With DFT (r2SCAN), we obtain for barium (#229) a D(E) averaged from about 0.4 eV below to about 0.4 eV above E_F of 1.417 states/eV per atom, a Voigt–Reuss–Hill shear modulus of 6.16 GPa, a polycrystalline Young's modulus (Hill) of 14.88 GPa, an elastic stiffness constant C11 of 12.97 GPa, an elastic stiffness constant C12 of 6.29 GPa and an elastic stiffness constant C44 of 9.26 GPa. Measurements on it find a shear modulus of 4.86 GPa, a Young's modulus of 12.65 GPa (polycrystal, 298 K), a C11 of 12.6 GPa (single crystal), a C12 of 8 GPa (single crystal) and a C44 of 10 GPa (bcc). Calculations on Zr3Ti2Si3 (P63/mcm) with LAK yield a D(E) averaged from about 0.4 eV below to about 0.4 eV above E_F of 0.532 states/eV per atom. Calculations on MnFeCo3Ni3 (#115) with DFT (r2SCAN) yield a D(E) averaged from about 0.4 eV below to about 0.4 eV above E_F of 0.757 states/eV per atom, a near-E_F spin polarization of -55.36 % and a highest spin magnetic moment among all atomic sites of 3.425 μB. Calculations on a neutral Al-site vacancy in MgAl2 (#139) (27-atom cell) with revTPSS yield a D(E) averaged from about 0.4 eV below to about 0.4 eV above E_F of 0.423 states/eV per atom. Calculations on Te-site I in lutetium monotelluride (#194) (5.56% I) with DFT (PBE) yield a D(E) averaged from about 0.4 eV below to about 0.4 eV above E_F of 0.660 states/eV per atom. With DFT (PBE), we obtain for CdSnHg2Te4 (P4/mmm) a D(E) averaged from about 0.4 eV below to about 0.4 eV above E_F of 0.375 states/eV per atom. Calculations on Zr-site Ti in zirconium tribromide (#193) (16.7% Ti) with DFT-LDA (remark: doubtful) yield a D(E) averaged from about 0.4 eV below to about 0.4 eV above E_F of 0.344 states/eV per atom, a near-E_F spin polarization of 24.97 %, a net spin magnetization integrated over the cell of 0.828 μB and a highest spin magnetic moment among all atomic sites of 0.578 μB. Calculations on niobium digermanide (#153) with DFT (PBEsol) yield a D(E) averaged from about 0.4 eV below to about 0.4 eV above E_F of 0.354 states/eV per atom. Calculations on NbMoN2 (#187) with DFT (r2SCAN) yield a D(E) averaged from about 0.4 eV below to about 0.4 eV above E_F of 0.397 states/eV per atom. With DFT (PBEsol), we obtain for α-diplatinum silicide a D(E) averaged from about 0.4 eV below to about 0.4 eV above E_F of 0.264 states/eV per atom. Calculations on neutral antisite S on the W sublattice (site 1 of 2) in W2MoVS8 (#25) (24-atom cell) with DFT-LDA yield a D(E) averaged from about 0.4 eV below to about 0.4 eV above E_F of 0.388 states/eV per atom. Calculations on Cu-site Co (8-fold site) in BaCu3Ga4 (#123) (16.7% Co) with vdW-DF-cx yield a D(E) averaged from about 0.4 eV below to about 0.4 eV above E_F of 0.515 states/eV per atom. With DFT (PBEsol), we obtain for Ti4GaAl3 (Cmmm) a D(E) averaged from about 0.4 eV below to about 0.4 eV above E_F of 0.843 states/eV per atom. With BLYP, we obtain for CoNi3Si4 (R3) a D(E) averaged from about 0.4 eV below to about 0.4 eV above E_F of 0.347 states/eV per atom. Calculations on C15 KBi2 with DFT (r2SCAN) (remark: doubtful: the k-mesh, or the interpolation on it, may be too coarse) yield a D(E) averaged from about 0.4 eV below to about 0.4 eV above E_F of 0.266 states/eV per atom. Calculations on Ni-site Pt in pyrite-type nickel disulfide (1 in 8) with DFT (PBEsol) yield a D(E) averaged from about 0.4 eV below to about 0.4 eV above E_F of 0.696 states/eV per atom, a net spin magnetization integrated over the cell of 0.003 μB and a highest spin magnetic moment among all atomic sites of 0.056 μB. Calculations on a neutral Mo-site vacancy in WMo (#67) (under -1.6% of biaxial strain in the (001) plane ({110} on the underlying cubic axes), 36-atom cell) with DFT (PBEsol) yield a D(E) averaged from about 0.4 eV below to about 0.4 eV above E_F of 0.551 states/eV per atom. Calculations on fcc calcium (#225) with DFT (r2SCAN) yield a D(E) averaged from about 0.4 eV below to about 0.4 eV above E_F of 1.021 states/eV per atom, an intraband plasma frequency ω_p (isotropic average) of 4.582 eV and a (ρλ)_avg over directions of 12.35 10⁻¹⁶ Ω m². With DFT-LDA, we obtain for neutral antisite Li on the In sublattice in LiIn (#221) (32-atom cell) a D(E) averaged from about 0.4 eV below to about 0.4 eV above E_F of 0.312 states/eV per atom. With LAK, we obtain for Ga substituting for Si (site 2 of 2) in Pd2Si (P-62m) (16.7% Ga) a D(E) averaged from about 0.4 eV below to about 0.4 eV above E_F of 0.275 states/eV per atom. With DFT (PBE), we obtain for W4Ge3Si5 (#38) a D(E) averaged from about 0.4 eV below to about 0.4 eV above E_F of 0.172 states/eV per atom. Calculations on N-site S (site 3 of 3) in Ti3Nb2N5 (#12) (1 in 15) with DFT (r2SCAN) yield a D(E) averaged from about 0.4 eV below to about 0.4 eV above E_F of 0.426 states/eV per atom. With AM05, we obtain for TiReSi (#189) a D(E) averaged from about 0.4 eV below to about 0.4 eV above E_F of 0.279 states/eV per atom. Calculations on Ta-site Sb in TaWS3Se (#156) (1 in 4) with PBE+D3(BJ) yield a D(E) averaged from about 0.4 eV below to about 0.4 eV above E_F of 0.241 states/eV per atom. With DFT (PBEsol), we obtain for Pd-site Pt in MnFePdSi (#216) (12.5% Pt) a D(E) averaged from about 0.4 eV below to about 0.4 eV above E_F of 0.484 states/eV per atom, a near-E_F spin polarization of 42.57 %, a net spin magnetization integrated over the cell of 39.59 μB and a highest spin magnetic moment among all atomic sites of 3.126 μB. Calculations on TiTaTe4 (#164) with vdW-DF-C09 yield a D(E) averaged from about 0.4 eV below to about 0.4 eV above E_F of 0.538 states/eV per atom. With r²SCAN+SOC, we obtain for a neutral C-site vacancy (next to 3 Hf and 3 Ta) in TaNb2HfC3 (#160) (28-atom cell) a D(E) averaged from about 0.4 eV below to about 0.4 eV above E_F of 0.420 states/eV per atom. With DFT (PBEsol), we obtain for C-site B in zirconium carbide (#194) (1 in 16) a D(E) averaged from about 0.4 eV below to about 0.4 eV above E_F of 0.161 states/eV per atom. With WC, we obtain for neutral H at an interstitial site in C15 Laves phase TaV2 (24-atom cell) a D(E) averaged from about 0.4 eV below to about 0.4 eV above E_F of 1.240 states/eV per atom. With revPBE, we obtain for BaSrCaReS6 (#82) (remark: doubtful: the average over energy may be far from the value at the Fermi level itself, and can even change the other way) a D(E) averaged from about 0.4 eV below to about 0.4 eV above E_F of 0.460 states/eV per atom. Calculations on Cd-site Ag in Cd2Al5 (#139) (1 in 10) with DFT (PBEsol) yield a D(E) averaged from about 0.4 eV below to about 0.4 eV above E_F of 0.374 states/eV per atom. Calculations on Zn-site Sn in Li3Zn (#225) (1 in 8) with DFT (PBEsol) yield a D(E) averaged from about 0.4 eV below to about 0.4 eV above E_F of 0.406 states/eV per atom.